Simulation summary

Q: What does r2SCAN+rVV10//rev-vdW-DF2 give for the step in which adsorbed H₂O and adsorbed I react to give adsorbed HI and adsorbed OH on Mo(111) (remark: not checked against measurements)?
A: The reaction energy E_rxn, non-interacting separate adsorbates is 1.47 eV.

Q: What does r2SCAN+rVV10 give for the reaction HfCl4 → HfCl3* + Cl* at a full inhibitor layer of pivalic acid (bound by tBuCOOH → C5H9O2* + ½ H2; 3.8 per nm²), less one molecule per cell, on bare Ru(0001) surface (slab cell with a surface area of 1.57 nm²) (remark: not checked against measurements; the inhibitors move aside, over an unknown barrier)?
A: The reaction energy to the adsorbed products, relative to the separated reactants is -2.72 eV.